Computed values

CrIr2 (P-62m, no. 189), neutral vacancy on the Ir sublattice (12-fold site), supercell of 27 atoms; r2SCAN; N(E) within ~0.4 eV of E_F: 0.944 states/eV per atom
Na2LiRhH6 (P-3m1, no. 164), neutral vacancy on the Li sublattice, relative to the pure elements, supercell of 60 atoms; r2SCAN; defect formation energy: 4.35 eV